PBEsol on rescaled r2SCAN geometries run on NbAs (I4₁md), isolated [100] wire in vacuum, 0.81 nm in diameter,, 10 atoms per unit cell, composition Nb₅As₅, T = 300 K, transport along the wire axis (remark: not checked against measurements; very sensitive to the Fermi level) finished: ballistic conductance = 2.24 G₀, ballistic conductance per cross-sectional area = 0.345 ×10¹⁵ S/m², ratio to the bulk's ballistic conductance per area = 6.35, ratio to the bulk's conductivity (at the same constant relaxation time) = 6.78
HSE06 (partly with r2SCAN force constants) + T-matrix and Boltzmann transport run on Si, Ar interstitial, neutral defects at 1e20 cm⁻³ (remark: the same calculation in r2SCAN missed its lab check) finished: lattice thermal conductivity at 300 K (with only the defect's force-constant change, as if it had no mass) = 116 W/(m K)